{"compound": "low-density amorphous InGaZnO₄ (5.53 g/cm³)", "system": "O atom (of a hydroxyl; neighbours Ga at 1.87 Å (which has 4 O), In at 2.22 Å (6 O); H at 0.980 Å; 0.98 Å from the defect) at interstitial H (charge +1; as a hydroxyl; nearest metals Ga at 2.4 Å, In at 2.7 Å, Ga at 2.8 Å, Zn at 2.9 Å and Ga at 2.9 Å), broadening width 1 eV, energies corrected to reproduce the experimental peak in ZnO", "method": "r2SCAN with half a core hole", "remark": "such values missed their lab check; a learned potential made the glass", "O K-edge onset energy (σ = 0.25 Mb) [eV]": 534.23, "intensity-weighted mean energy of the O K-edge absorption (528–548 eV) [eV]": 540.26, "energy position E_max of the only O K-edge XAS maximum [eV]": 539.3}